Computed values

| Compound | Space group | Functional | Result |
|---|---|---|---|
| Ba2Ca2Sb2F | I4/mmm | r²SCAN+rVV10 | width of hyperbolic range 0.00 eV; mean interband ε2 from 800 to 2500 nm 2.9 |
| Tl2AgCeCl6 | P2_1/c | r²SCAN+U | electrons per atom (filled shells, Tl 6s) 2.0; band centre from the valence band top (filled shells, Tl 6s) -4.25 eV; electrons per atom (filled shells, Tl 6p) 0.7; electrons per atom (filled shells, Ag 4d) 9.9; band centre from the valence band top (filled shells, Ag 4d) -2.31 eV; electrons per atom (filled shells, Ce 5d) 1.6 |